Simulation summary

InTi (No. 123) | r2SCAN meta-GGA | ⟨q_Bader⟩(Ti) 0.87 e | ⟨q_Bader⟩(In) -0.87 e
CoV2B2 (No. 127) | r2SCAN meta-GGA | Co quadrupolar coupling constant CQ (absolute value) 19.9 MHz | highest Co NQR frequency 4.26 MHz | electric field gradient Vzz at B -0.14 ×10²¹ V/m² | asymmetry parameter of the electric field gradient at B 0.96 | B quadrupolar coupling constant CQ (absolute value) 0.135 MHz | highest B NQR frequency 0.077 MHz
Ti2Y2Si2C (No. 139) | r2SCAN meta-GGA | mean ε2 over 800–2500 nm (interband only, no Drude term) 21
PbSr2Se3 (No. 71) | r2SCAN+rVV10 | ⟨q_Bader⟩(Sr) 1.50 e | ⟨q_Bader⟩(Pb) 0.96 e | ⟨q_Bader⟩(Se) -1.32 e
FeMoTa (No. 129) | r2SCAN meta-GGA | R(450 nm) 57 % | R(550 nm) 57 % | R(633 nm) 57 % | R(650 nm) 57 %
ZrTi2Pd4As4 (Pm) | r2SCAN meta-GGA | electric field gradient Vzz at Zr -3.47 ×10²¹ V/m² | asymmetry parameter of the electric field gradient at Zr 0.14 | Zr quadrupolar coupling constant CQ (absolute value) 14.8 MHz | highest Zr NQR frequency 4.41 MHz
MnCr4 (No. 12) | r2SCAN meta-GGA | largest magnetic moment from the spin density integrated over an atomic sphere 3.47 μ_B
Zr2Ni2Cu2GaAl (P-4m2) | r2SCAN meta-GGA | Zr 4d PDOS per atom integrated over occupied states 3.3 | band center ε_4d − EF of occupied Zr states -2.61 eV | Ni 3d PDOS per atom integrated over occupied states 8.8 | band center ε_3d − EF of occupied Ni states -1.92 eV | Cu 3d PDOS per atom integrated over occupied states 9.7 | band center ε_3d − EF of occupied Cu states -3.53 eV
BaGa2SiO6 (C2/c) | r2SCAN shifted to the HSE06 gap | E_onset (direct absorption, α = 1/μm) 5.06 eV | calculated offset of the absorption onset above the band gap 0.29 eV | E_onset (direct absorption, α = 10/μm) 6.04 eV | α at 589 nm (direct transitions only) 0.00 per μm | ideal solar conversion efficiency of a 0.5 micron thick PV cell without phonon-assisted absorption 0.0 %
GaIrRhHf (No. 119) | r2SCAN meta-GGA | Ga 4s PDOS per atom integrated over occupied states 1.1 | band center ε_4s − EF of occupied Ga states -7.61 eV | Ga 4p PDOS per atom integrated over occupied states 2.3 | band center ε_4p − EF of occupied Ga states -4.08 eV
Sc4CSe3 (No. 139) | r2SCAN meta-GGA | ⟨q_Bader⟩(Sc) 1.65 e | ⟨q_Bader⟩(C) -2.19 e | ⟨q_Bader⟩(Se) -1.47 e
Mn2Pd9Ga (P4/mmm) | r2SCAN meta-GGA | plasma energy ħω_p 4.17 eV | root-mean-square Fermi velocity 3.51 ×10⁵ m/s | ρλ 12.0 ×10⁻¹⁶ Ω m² | plasma frequency along the direction where it is lowest 3.70 eV | maximum plasma frequency 4.38 eV | ρλ along the most favorable axis 11.0 ×10⁻¹⁶ Ω m²
Zn2Au2Mn (No. 12) | r2SCAN meta-GGA | minimum Zn–Zn interatomic distance 2.65 angstrom | dNN(Au–Zn) 2.68 angstrom | dNN(Mn–Au) 2.74 angstrom
Mo5Nb4Zr (No. 123) | r2SCAN meta-GGA | shear modulus μ 60.4 GPa | Young's modulus E 165 GPa | Poisson coefficient 0.37 | D_calc 9.20 g/cm³ | bulk modulus 205 GPa | A^U 1.1
La5Ge2Se2 (Cmce) | r2SCAN+rVV10 | partial DOS of La 5d states at EF per eV and La atom 0.87 | partial DOS of La 4f states at EF per eV and La atom 0.081 | partial DOS of Ge 4s states at EF per eV and Ge atom 0.010 | partial DOS of Ge 4p states at EF per eV and Ge atom 0.12 | partial DOS of Se 4p states at EF per eV and Se atom 0.050
C26H24CoN2O12 (No. 2) | r2SCAN+rVV10 | Co atomic magnetic moment μ(Co) 2.59 μ_B